compound & symmetry & case & theory & formation energy [eV/atom] \\
\hline
Cr$_{3}$TiTe$_{8}$ & R-3m, No. 166 & - & r2SCAN+rVV10 & -0.46 \\
TlReO$_{2}$F$_{4}$ & P-42$_{1}$m, No. 113 & - & r2SCAN+rVV10 & -2.12 \\
Ti$_{0.25}$Zr$_{0.75}$ & P6$_{3}$/mmc, No. 194 & randomly mixed alloy & r2SCAN & 0.05 \\
Zn$_{2}$Ge$_{2}$AsP$_{3}$ & C2, No. 5 & - & r2SCAN & -0.27 \\
Ba0.25Ca0.75WO4 & I41/a & random alloy & r2SCAN & -2.85 \\
Ba$_{4}$CaS$_{5}$ & R-3m, No. 166 & - & r2SCAN+rVV10 & -2.42 \\
HfW$_{2}$O$_{8}$ (hafnium tungstate) & P-3m1, No. 164 & - & r2SCAN+rVV10 & -2.67 \\
Ti$_{4}$CTe$_{5}$ & C2/m, No. 12 & - & r2SCAN+rVV10 & -0.78 \\